First-principles data

B32 NaTl(001) surface, film 9.3 angstroms in thickness / AM05 (remark: doubtful: it includes the strain energy of another functional's geometry) / surface energy σ: 0.39 J/m2
Y2Si3N4O3 melilite(100) surface, film 11.4 angstroms in thickness / DFT (PBE) (remark: doubtful: it includes the strain energy of another functional's geometry) / surface energy σ: 2.43 J/m2
orthorhombic MgZnHgTe3(100) surface (Imm2, orthorhombic), film 6.7 angstroms in thickness / DFT (PBEsol) / surface energy σ: 0.30 J/m2
argutite (GeO2), (001) slab, film 4.3 angstroms in thickness / PBE+rVV10L (remark: doubtful: it includes the strain energy of another functional's geometry) / surface energy σ: 2.32 J/m2
alpha-cristobalite SiO2(100) surface (P41212, tetragonal), film 5.0 angstroms in thickness / DFT (PBEsol) / surface energy σ: 0.67 J/m2 [experimental value: SiO2 (phase not stated): mean surface energy = 0.287 J/m²]
Nb2AsP (Cm), (010) surface, 6.8 Å film / DFT (PBE) / surface energy σ: 2.33 J/m2
rhombohedral KYS2(11-20) surface (R-3m, rhombohedral), film 4.1 angstroms in thickness / PET-MAD-S 1.6 (machine-learned potential) / surface energy σ: 0.61 J/m2
akimotoite (MgSiO3) (R-3, rhombohedral), (0001) slab, film 4.6 angstroms in thickness / DFT (r2SCAN) / surface energy σ: 1.29 J/m2
orthorhombic NbWMo(010) surface (Fmm2, orthorhombic), film 9.0 angstroms in thickness / DFT (PBEsol) / surface energy σ: 3.05 J/m2
rhombohedral AlGaO3(11-20) surface (R3c, rhombohedral), film 9.8 angstroms in thickness / LAK (remark: doubtful: it includes the strain energy of another functional's geometry) / surface energy σ: 1.93 J/m2
β-SbO2(001) surface (C2/c, monoclinic), film 11.7 angstroms in thickness / DFT (PBEsol) / surface energy σ: 1.29 J/m2
orthorhombic CsCNO(100) surface (Pnma, orthorhombic), film 3.9 angstroms in thickness / MACE-MPA-0 (machine-learned potential) / surface energy σ: 0.20 J/m2
trigonal MgZn2O3(11-20) surface (P3m1, trigonal), film 8.0 angstroms in thickness / DFT (LDA) / surface energy σ: 1.36 J/m2
trigonal Al3PAs2(11-20) surface (P3m1, trigonal), film 4.0 angstroms in thickness / MACE-MPA-0+D3(BJ) (machine-learned potential) / surface energy σ: 0.88 J/m2
FeB-type YPt(010) surface, film 4.5 angstroms in thickness / PET-MAD-S 1.6 (machine-learned potential) / surface energy σ: 1.40 J/m2
orthorhombic IrWO5(010) surface (Amm2, orthorhombic), film 7.8 angstroms in thickness / DFT (PBEsol) / surface energy σ: 0.76 J/m2